DFT results

Formula & Symmetry & System & Functional & Remark & Result \\
\hline
monoclinic HfO2 & - & C_{O}–La_{Hf}, charge +2, spin 1/2, on the O site with 3 Hf at a mean 2.08 Å, about C1 symmetry, nucleus: O with 1 C at 1.42 Å and 3 Hf at 2.21 to 2.34 Å, 1.42 Å from the atom with the most spin & DD-PBE0 on HSE06 geometries & - & isotropic hyperfine parameter a for ¹⁷O -11.1 MHz; uniaxial hyperfine constant b of the oxygen-17 nucleus (A∥ = a + 2b) -13.9 MHz; ¹⁷O C_Q -7.70 MHz; net spin within the atom's Voronoi cell 0.084 electrons \\
β-Ga2O3 & - & Al_{Ga}–Mg_{Ga}, charge +1, spin 1, on the Ga site with 6 O at a mean 2.00 Å and the Ga site with 6 O at a mean 2.00 Å, about C1 symmetry, nucleus: O with 1 Ga at 1.93 Å, 1 Al at 2.00 Å and 1 Mg at 2.16 Å, 3.23 Å from the atom with the most spin & DFT-HSE06 & - & isotropic hyperfine parameter a for ¹⁷O -26.4 MHz; uniaxial hyperfine constant b of the oxygen-17 nucleus (A∥ = a + 2b) -63.8 MHz; ¹⁷O C_Q -13.8 MHz; electric field gradient asymmetry parameter 0.44; net spin within the atom's Voronoi cell 0.857 electrons; s-orbital spin population in the atom's PAW sphere 0.013 electrons \\
corundum (Al2O3) & - & Hf_{Al}–La_{Al}, charge +2, spin 1/2, about C1 symmetry, nucleus: O with 4 Al at 1.88 to 2.23 Å and 1 O at 2.08 Å, with the most spin & DFT-HSE06 & - & isotropic hyperfine parameter a for ¹⁷O -59.3 MHz; uniaxial hyperfine constant b of the oxygen-17 nucleus (A∥ = a + 2b) -86.3 MHz; ¹⁷O C_Q -8.51 MHz; electric field gradient asymmetry parameter 0.37; net spin within the atom's Voronoi cell 0.523 electrons; s-orbital spin population in the atom's PAW sphere 0.011 electrons \\
monoclinic ZrO2 & P21/c & Pd on Zr's site, charge -3, spin 1/2, about C1 symmetry, nucleus: O with 2 Zr at 1.95 to 2.06 Å and 1 Pd at 2.09 Å, 2.09 Å from the atom with the most spin & DFT-HSE06 & - & isotropic hyperfine parameter a for ¹⁷O -46.0 MHz; uniaxial hyperfine constant b of the oxygen-17 nucleus (A∥ = a + 2b) -6.03 MHz; ¹⁷O C_Q -1.68 MHz; electric field gradient asymmetry parameter 0.31; net spin within the atom's Voronoi cell 0.039 electrons; s-orbital spin population in the atom's PAW sphere 0.005 electrons \\
cubic In2O3 & - & N_{O}–Sn_{In}, charge +1, spin 1/2, on the In site with 6 O at a mean 2.18 Å, about C1 symmetry, nucleus: O with 1 Sn at 2.11 Å and 3 In at 2.21 to 2.29 Å, 2.82 Å from the atom with the most spin & r²SCAN on HSE06 geometries & in a test radical the isotropic part was over 25% off the all-electron value & isotropic hyperfine parameter a for ¹⁷O -9.44 MHz; uniaxial hyperfine constant b of the oxygen-17 nucleus (A∥ = a + 2b) -8.03 MHz \\
ZrSiO4 & I41/amd & point defect H_{i}, charge 0, spin 1/2, about C1 symmetry, nucleus: O with 1 Si at 1.64 Å and 2 Zr at 2.19 to 2.31 Å, 4.02 Å from the atom with the most spin & DFT-HSE06 & this charge is never the stable one & isotropic hyperfine parameter a for ¹⁷O -3.02 MHz; uniaxial hyperfine constant b of the oxygen-17 nucleus (A∥ = a + 2b) -0.26 MHz; ¹⁷O C_Q -2.53 MHz; electric field gradient asymmetry parameter 0.35; net spin within the atom's Voronoi cell 0.001 electrons \\
HfZrO4 & Pc & La_{Zr}–Y_{Hf}, polar orthorhombic phase, Hf and Zr in alternate (001) planes, charge -1, spin 1/2, about C1 symmetry, nucleus: O with 1 Zr at 2.10 Å, 2 Hf at 2.12 to 2.28 Å and 1 La at 2.45 Å, 4.7 Å from the atom with the most spin & DFT-HSE06 & this charge is never the stable one & isotropic hyperfine parameter a for ¹⁷O -3.09 MHz; uniaxial hyperfine constant b of the oxygen-17 nucleus (A∥ = a + 2b) -2.54 MHz; ¹⁷O C_Q -1.54 MHz; electric field gradient asymmetry parameter 0.79; net spin within the atom's Voronoi cell 0.014 electrons; l = 1 component of the spin population in the atom's PAW sphere 0.013 electrons \\
zincite (ZnO) & - & Ag_{Zn}–N_{O}, charge +1, spin 1/2, about Cs symmetry, nucleus: O with 4 Zn at 1.93 to 2.03 Å, 4.8 Å from the atom with the most spin & r²SCAN on HSE06 geometries & this charge is never the stable one; the ground state is unsure; in a test radical the isotropic part was over 25% off the all-electron value & isotropic hyperfine parameter a for ¹⁷O 6.90 MHz; uniaxial hyperfine constant b of the oxygen-17 nucleus (A∥ = a + 2b) 2.77 MHz \\
bixbyite Y2O3 & - & Ge_{Y}–N_{O}, charge -1, spin 1/2, on the Y site with 6 O at a mean 2.28 Å, about C1 symmetry, nucleus: O with 3 Y at 2.19 to 2.20 Å, 2.9 Å from the atom with the most spin & DD-PBE0 on HSE06 geometries & this charge is never the stable one & isotropic hyperfine parameter a for ¹⁷O -23.6 MHz; uniaxial hyperfine constant b of the oxygen-17 nucleus (A∥ = a + 2b) -5.04 MHz; ¹⁷O C_Q -0.59 MHz; net spin within the atom's Voronoi cell 0.043 electrons \\
quartz (SiO2) & P3221 & Mg_{Si}–Mg_{Si}, charge -1, spin 1/2, about C1 symmetry, nucleus: O with 1 Si at 1.56 Å and 1 Mg at 1.88 Å, 2.49 Å from the atom with the most spin & r²SCAN on HSE06 geometries & in a test radical the isotropic part was over 25% off the all-electron value & isotropic hyperfine parameter a for ¹⁷O -18.9 MHz; uniaxial hyperfine constant b of the oxygen-17 nucleus (A∥ = a + 2b) -8.49 MHz \\
A-La2O3 & - & Hf_{La}–Hf_{La}, charge -1, spin 1/2, about C1 symmetry, nucleus: O with 4 La at 2.31 to 2.57 Å, part of the defect, 5.09 Å from the atom with the most spin & r²SCAN on HSE06 geometries & this charge is never the stable one; the cell is far too small for this state; in a test radical the isotropic part was over 25% off the all-electron value & isotropic hyperfine parameter a for ¹⁷O -2.23 MHz; uniaxial hyperfine constant b of the oxygen-17 nucleus (A∥ = a + 2b) -0.16 MHz \\
zircon-type HfSiO4 & - & P_{Si}–Y_{Hf}, charge +1, spin 1/2, about Cs symmetry, nucleus: O with 1 Si at 1.59 Å, 1 Hf at 2.12 Å and 1 Y at 2.35 Å, 2.52 Å from the atom with the most spin & PBEsol on HSE06 geometries & - & isotropic hyperfine parameter a for ¹⁷O -0.65 MHz; uniaxial hyperfine constant b of the oxygen-17 nucleus (A∥ = a + 2b) -6.29 MHz; ¹⁷O C_Q -2.57 MHz; net spin within the atom's Voronoi cell 0.040 electrons \\
rutile SnO2 & P42/mnm & Tc on Sn's site, charge +2, spin 1/2, about D2h symmetry, nucleus: O with 3 Sn at 2.05 to 2.07 Å, 3.62 Å from the atom with the most spin, mean of 4 alike & DFT-HSE06 & - & isotropic hyperfine parameter a for ¹⁷O -1.02 MHz; uniaxial hyperfine constant b of the oxygen-17 nucleus (A∥ = a + 2b) -0.41 MHz; ¹⁷O C_Q 6.74 MHz; electric field gradient asymmetry parameter 0.07; net spin within the atom's Voronoi cell 0.001 electrons \\
MgO & Fm-3m & Ga_{Mg}–Ti_{Mg}, charge 0, spin 1/2, about C2v symmetry, nucleus: O with 5 Mg at 2.10 to 2.14 Å and 1 Ti at 2.11 Å, 2.11 Å from the atom with the most spin, mean of 2 alike & DFT-HSE06 & this charge is never the stable one & isotropic hyperfine parameter a for ¹⁷O -0.66 MHz; uniaxial hyperfine constant b of the oxygen-17 nucleus (A∥ = a + 2b) -4.34 MHz; ¹⁷O C_Q 1.08 MHz; electric field gradient asymmetry parameter 0.33; net spin within the atom's Voronoi cell 0.030 electrons; l = 1 component of the spin population in the atom's PAW sphere 0.011 electrons \\